At the hybrid DFT (HSE06) level, substitutional Fe on the In site in cubic indium oxide (charge 0, spin 5/2, on the In site with 6 O at a mean 2.19 Å, about C2 symmetry, nucleus: In with 6 O at 2.12 to 2.24 Å, 3.35 Å from the atom with the most spin, mean of 2 alike) (remark: the isotropic part lacks core polarization) shows a principal ¹¹⁵In hyperfine value (smallest in size) of -0.61 MHz, a principal ¹¹⁵In hyperfine value (middle in size) of -1.77 MHz and a principal ¹¹⁵In hyperfine value (largest in size) of -2.17 MHz.
According to hybrid DFT (HSE06), N in an interstitial position in InGaZnO$_4$ (IGZO) (space group P2/m, #10) (Ga and Zn ordered in rows, charge +2, spin 1/2, about Cs symmetry, nucleus: In with 6 O at 2.11 to 2.23 Å, 4.46 Å from the atom with the most spin, mean of 2 alike) (remark: the isotropic part lacks core polarization) has a principal ¹¹⁵In hyperfine value (smallest in size) of 3.48 MHz, a principal ¹¹⁵In hyperfine value (middle in size) of 3.62 MHz and a principal ¹¹⁵In hyperfine value (largest in size) of 5.05 MHz.